formula  space group  theory  electronic density of states near the Fermi level (within about 0.2 eV) [states/eV per atom]  spin polarization near the Fermi level [%]  maximum local spin moment [μ_B]
tetragonal GaCo2Ir2Fe2Si  No. 115  MS-B86bl  0.437  -35.25  2.984